DFT results

Compound & Symmetry & Case & Theory & Median phonon mean free path for heat conduction [nm] & Median speed of heat-carrying phonons [km/s] & Median relaxation time of heat-carrying phonons [ps] \\
\hline
LaGeSbO6 & P312 & at 300 K & r2SCAN meta-GGA & 30 & 3.1 & 10 \\